* Al2O3-covered GaN(0001), Ga atom (bonded to 4 N at 1.85 to 1.98 Å; 3.1 Å from the defect's centre; 4.2 Å into the GaN from the interface at the N face (000-1) of GaN) at a Ga vacancy (charge -2; spin moment 1 μB; 4.2 Å into the GaN from the interface at the N face (000-1) of GaN) in a stack: PBEsol ΔSCF on HSE06 geometries (remark: atoms' shifts narrowly missed their lab check; one small model of the interface; the glass has partly ordered) initial-state part of the Ga 2p shift (relative to the same atom without the defect) -0.94 eV, final-state (screening) part of the Ga 2p shift (relative to the same atom without the defect) -0.09 eV